Y- and F-doped o-Hf0.5Zr0.5O2 (Pca2₁), Y on 12.5% of cation sites and F on 6.25% of anion sites, stress-free, one quasi-random Hf14Zr14Y4O60F4 cell
functional: r2SCAN+rVV10
cell volume per cation: 34.34 Å^3
⟨δ_polar⟩ of the anions from fluorite sites: 0.275 Å

titanium disilicide (Fddd), iridium atoms randomly occupying titanium lattice sites, 11.9 per 100 lattice sites, or 36% of the Ti sites
functional: DFT (PBEsol)
remark: a cell changed shape, which a film might not allow
typical Ir–Ir nearest-neighbor distance: 3.54 Å
typical shortest Ir–Ti distance for each Ir atom: 3.03 Å
typical shortest Ir–Si distance for each Ir atom: 2.45 Å
typical Ti–Ti nearest-neighbor distance: 3.15 Å
typical shortest Ti–Si distance for each Ti atom: 2.53 Å
typical Si–Si nearest-neighbor distance: 2.48 Å

anatase titanium(IV) oxide, Ti vacancy defect, net spin 1 μB at charge -1 and 0 μB at charge -2, in a metastable form at charge -2
functional: DFT (r2SCAN)
remark: one charge is never the lowest (negative U); the host also self-traps holes; such barriers missed their lab check, and real ones can be far lower
hole capture barrier from Marcus theory (initial charge state -2): 0.01 eV

wurtzite gallium mononitride (P63mc), defect pair of Mg on the Ga site and Fe on the Ga site, charge 0, spin 2, about Cs symmetry, nucleus: Mg with 4 N at 2.02 to 2.14 Å, part of the defect, 3.15 Å from the atom with the most spin
functional: r2SCAN on HSE06 geometries
e²qQ/h for ²⁵Mg: 8.33 MHz
spin-up minus spin-down electron count in the atom's Voronoi cell: 0.002 electrons

SiO2 on the polar faces of 4H-SiC, C atom (bonded to 1 N at 1.57 Å and 3 Si at 1.90 to 1.94 Å; bonded to the added N; 1.4 Å into the 4H-SiC from the interface at the Si face (0001) of 4H-SiC) at a Si dangling bond (backed by three C) with N in place of the Si (charge 0; 1.1 Å into the 4H-SiC from the interface at the Si face (0001) of 4H-SiC) in a stack
functional: HSE06 ΔSCF
remark: atoms' shifts narrowly missed their lab check; one small model of the interface
C 1s binding energy shift with respect to the same atom without the defect: 1.34 eV

molybdenum hemicarbide (Pbcn), Y on the Mo site, rich limits set by the pure elements or spontaneous vacancies, ignoring other compounds
functional: PBEsol on r2SCAN geometries
remark: not checked against measurements
Y impurity formation energy in the Mo-rich limit, referenced to bulk Y: 0.71 eV
Y impurity formation energy in the C-rich limit, referenced to bulk Y: 0.41 eV

interstitial Cl in amorphous InGaZnO4 of low density (5.24 g/cm³), charge -1, as a chloride ion, with Cl bonded to In at 2.60 Å
functional: DFT (r2SCAN)
remark: a learned potential made the glass
maximum harmonic wavenumber ν̃_max of the defect atoms, host held fixed: 219 cm-1
Bader charge q_Bader of that Cl: -0.71 e

reactant complex of the gas-phase oxidative addition Rh(EtCp) + HI → RhH(EtCp)I, triplet
functional: PW6B95-D3(BJ)//ωB97X-D3(BJ)
remark: not checked against measurements
relative enthalpy ΔH at 298 K (isolated reactants taken as zero): -77.6 kJ/mol

ordered Mg0.25Zn0.75Se (P-43m), As on the Zn site, an ordered alloy
functional: hybrid DFT (HSE06)
nearest-neighbour distance dNN of As (neighbour: Zn), charge -1: 2.52 Å
displacement of As from the lattice site in charge state -1: 0.84 Å

CuCl(110), top Cu atom (originally bonded to 3 Cl) carrying 1 DME (DME = 1,2-dimethoxyethane), 1.60 nm² cell
functional: r2SCAN+rVV10
remark: the whole slab distorted, so it may not be the real surface
atomic charge of Cu from Bader analysis: 0.64 e
total Bader charge of the ligands: 0.03 e
distance the Cu atom is displaced outwards: 0.38 Å
shortest surface bond of the Cu atom: 2.28 Å
number of surface bonds retained by the Cu atom: 3

initially bare cubic TaN(100), then modified (added Cl: 5.2 per nm²), recoil ejection of Cl from the surface, kick along the outward normal to the Cl atom, which has 1 Cl-Ta bond to the surface and is outermost, 0.77 nm² cell at 0 K
functional: r2SCAN molecular dynamics
remark: not checked against measurements; the fragment may still share charge with the slab where its flight was stopped; r2SCAN probably overstates the slab's magnetism
threshold recoil energy Eth: 4.33 eV
ratio of the threshold recoil energy Tth to the fixed-atom removal energy E_rem: 0.98

diamond-cubic germanium (Fd-3m), defect pair of O at an interstitial site and substitutional Bi, net spin 1 μB at charge 0 and 0 μB at charge -1
functional: hybrid DFT (HSE06)
remark: one charge is never the lowest (negative U); the pair isn't bound at some charges
acceptor ionization energy (0/1−): 0.35 eV
trap depth Ec − Et (0/1−): 0.44 eV

rock-salt magnesium monoxide, vanadium on the Mg site, net spin 1 μB at charge +2 and 2 μB at charge +1
functional: DD-r2SCAN
trap level Et − Ev (2+/1+): 2.40 eV
trap depth Ec − Et (2+/1+): 6.23 eV

Mg transport along the Σ11 (113)/[1-10] symmetric tilt grain boundary in face-centred cubic Rh
functional: RPBE
remark: the same calculation in r2SCAN missed its lab check
sum of migration energy along [1-10] and any defect formation energy: 2.25 eV
sum of migration energy along [33-2] and any defect formation energy: 2.97 eV
activation energy difference relative to bulk diffusion, along the easiest direction: -1.07 eV
activation energy in the easiest direction minus the bulk value, plus the segregation energy: -1.27 eV

amorphous phase of In-Ga-Zn-O with 3:2:1 cation stoichiometry, Ga atom (bonded to 5 O at 1.84 to 2.35 Å), defect-free, quenched sample 4
functional: LAK on r2SCAN geometries
remark: such values missed their lab check; a learned potential made the glass
C_Q (e²qQ/h) of ⁷¹Ga: 23.4 MHz

Ta-segregated Rh(111)/wz-AlN(000-1) coincidence interface, N-terminated, one solute atom per 0.75 nm², matched at 4:3 surface cells, rotated by 30°, AlN strained by -0.1% and -0.1%
functional: DFT (PBEsol)
remark: not checked against measurements; an idealized interface, with no sites tried inside the AlN
impurity segregation energy from substitutional solution in bulk rhodium, energetically most favourable site (negative if bound): -0.89 eV

F on O's site in amorphous In-Ga oxide (In:Ga = 3:1), mean over sites
functional: r2SCAN + transition-state theory
remark: a learned potential made the glass; not checked against measurements; a lower hop is often missed; one hop doesn't show how mobile it is
log10 ν for the lowest-barrier F move to another site, ν in s⁻¹, q = +1, at 100 °C: -10.7
log10 ν for the lowest-barrier F move to another site, ν in s⁻¹, q = +1, at 250 °C: -3.8
log10 ν for the lowest-barrier F move to another site, ν in s⁻¹, q = +1, at 400 °C: -0.1

monoclinic hafnium(IV) oxide, defect pair of Sr on the Hf site and C on the O site, charge -1, spin 1/2, on the O site with 3 Hf at a mean 2.08 Å, about C1 symmetry, nucleus: O with 3 Hf at 2.06 to 2.09 Å, 2.75 Å from the atom with the most spin
functional: r2SCAN on HSE06 geometries
remark: in a test radical the isotropic part was over 25% off the all-electron value
¹⁷O Fermi contact term: -15.8 MHz
electron–nuclear dipolar coupling constant T for ¹⁷O (A∥ = A_iso + 2T): -5.12 MHz

bilayer of GaSe-type GaInS2 (S-Ga-In-S from the bottom) on SnSe2 in AbC BaaB stacking, sites lettered from the bottom, anions in capitals, strained to a common lattice
functional: r2SCAN+rVV10
remark: not checked against measurements
theoretical energy gap: 1.0 eV

ordered Hf0.5Zr0.5O2 (Pc), defect pair of Si on the Hf site and La on the Zr site, polar orthorhombic phase, Hf and Zr in alternate (001) planes, charge -1, atom: Zr with 8 O at 2.01 to 2.38 Å, 3.5 Å from the defect
functional: PBEsol ΔSCF on r2SCAN geometries
remark: such values missed their lab check, which had only other elements
Zr 3d core-level shift (CLS) referenced to the ideal bulk crystal: 0.02 eV

initially unpassivated GaAs(110) with fluorine adsorbed to an areal density of 4.4 atoms/nm², removal of one surface atom as AsF3(g), 1.35 nm² cell
functional: rev-vdW-DF2//r2SCAN+rVV10
remark: not checked against measurements; a rebuilt layer, which a real surface needn't reach; an upper bound
lowest-energy removal cost among the sites examined, any ligands taken off the surface: 3.62 eV

In-Ga-O in the amorphous phase (In:Ga at. ratio 2:1), O atom (bonded to 2 In and 2 Ga; 2.52 Å from the defect) at an O vacancy holding one H (charge -1; as H on metal; the missing O was bonded to 2 In and 1 Ga; nearest metals Ga at 1.5 Å, In at 2.0 Å, In at 2.6 Å, In at 3.2 Å and Ga at 3.2 Å)
functional: LAK on r2SCAN geometries
remark: such values missed their lab check; a learned potential made the glass; it may ionize in a larger cell; metals trap two of the electrons, and in HSE06 such forms are almost never as stable as charge +1
¹⁷O NMR quadrupolar coupling parameter C_Q: -2.36 MHz

reaction Ru(C2H5)Cp(CO)2* → RuCp(CO)2* + C2H5* on Ru(0001) precovered with 3.1 C2H5 per nm², 1.59 nm² cell
functional: r2SCAN+rVV10//rev-vdW-DF2
remark: the same calculation in rev-vdW-DF2 missed its lab check on clean surfaces' barriers; the barrier may be too high, as the path starts above the reactants' lowest state; any barrier to entering the layer is left out
transition-state level on the energy profile, with the gas-phase reactant as zero: -2.30 eV

initially bare ZrN(100), after adsorbing 14.3 Br per nm², reaction 1/2 Br2(g) → Br(surface), 0.84 nm² cell
functional: rev-vdW-DF2//r2SCAN+rVV10
remark: not checked against measurements; a rebuilt layer, which a real surface needn't reach; its electronic state is in doubt
mean ΔE_rxn from zero up to this coverage: -1.69 eV
incremental reaction energy, averaged from 9.5 per nm² up to this coverage: -0.81 eV

In-Zn-O in the amorphous phase (In:Zn at. ratio 1:1), Zn atom (bonded to 4 O; 3.39 Å from the defect) at an O vacancy (charge +2; the missing O was bonded to 2 In and 2 Zn; nearest metals Zn at 2.1 Å, Zn at 2.2 Å, In at 2.3 Å, In at 2.8 Å and In at 3.3 Å)
functional: HSE06 on r2SCAN geometries
remark: such values missed their lab check; a learned potential made the glass
C_Q (e²qQ/h) of ⁶⁷Zn: 17.5 MHz

a bilayer of GaSe-type GaInSe2 (Se-In-Ga-Se from the bottom) on SnSe2 in AbC AccA stacking, sites lettered from the bottom, anions in capitals, strained to a common lattice
functional: DFT (LDA)
remark: not checked against measurements
VBM relative to the vacuum level above: -5.719 eV
CB edge position vs. top vacuum level: -5.111 eV

SiCl4 adsorbed at 4.8 CH3 nm⁻² precoverage on the Si-terminated tetragonal WSi2(112) surface, 1.24 nm² cell
functional: rev-vdW-DF2
remark: this method missed its lab check on clean surfaces
E_ads (negative if bound): -0.25 eV
change in adsorption energy relative to the clean surface (positive = weaker binding): 0.16 eV

short-circuited TiN(111)/ZrO2(001)/TiN(111) capacitor with a polar Pca2_1 film and Ti-terminated electrodes, 8 cation planes thick, rock-salt TiN strained to fit the film, abrupt single-domain model, polarization counted from cubic fluorite, with 1/2 O removed and 1/2 N added for each outermost cation at its top interface, polarized away from the top interface
functional: r2SCAN+rVV10
remark: not checked against measurements; a band edge is near the Fermi level in r2SCAN+rVV10, so carriers may spill into the film; electrons in the film probably pin an interface's barrier; a band edge is near the Fermi level in r2SCAN+rVV10, so carriers may spill into the film in the reference capacitor; electrons in the film probably pin an interface's barrier in the reference capacitor
ΔΦBn (top interface, vs. stoichiometric interface): 0.13 eV

hexagonal lanthanum sesquioxide (P-3m1), defect pair of a La vacancy defect and Hf on the La site, in its lowest form at each charge
functional: DD-r2SCAN
remark: not checked against measurements
lowest principal value of the defect elastic dipole, q = -2, Fermi energy at the valence-band maximum (expansion positive): -1.4 eV
intermediate principal value of the elastic dipole tensor (positive = expansive) for charge state -2, Fermi level at the VBM: 4.2 eV
largest elastic dipole eigenvalue at charge -2, Fermi energy at the valence-band maximum (positive if the lattice expands): 5.5 eV

gas-phase dissociation YCl2(NEt2)⁻ (rearranged) → YCl(NEt2) + Cl⁻
functional: ωB97M-V//ωB97X-D3(BJ)
remark: not checked against measurements
ΔE_diss(0 K): 2.77 eV

vapor-phase conversion of ReCl5 to Re(CH3N(CH3)NH)Cl4 by protonolysis with (CH3)2NNH2 (byproduct HCl)
functional: transition-state theory with Eckart tunneling on PW6B95-D3(BJ)//ωB97X-D3(BJ)
remark: the same calculation in ωB97M-V missed its lab check on rates; overstated, as the saddle lies below the reactants; strong spin-orbit coupling is left out
log10 of the high-pressure-limit rate constant (cm³ molecule⁻¹ s⁻¹) at 100 °C: -9.5
log10 of the high-pressure-limit rate constant (cm³ molecule⁻¹ s⁻¹) at 200 °C: -9.8
log10 of the high-pressure-limit rate constant (cm³ molecule⁻¹ s⁻¹) at 300 °C: -10.6
log10 of the high-pressure-limit rate constant (cm³ molecule⁻¹ s⁻¹) at 400 °C: -11.2

β-Si3N4(10-10) with 4.5 NH2 and 4.5 NH per nm², band of the twist of NH2 bonded to Hf and Si (mixed with the wag of NH2 bonded to Hf and Si; rock of CH3 bonded to N; one mode per cell) at the reacting site after the step N-H* + Hf(NMe2)4 → N-Hf(NMe2)3* + HNMe2, 1.3 nm² cell
functional: r2SCAN+rVV10
remark: not checked against measurements; the product may have lower forms
infrared band strength per cell for out-of-plane polarisation: 17 km/mol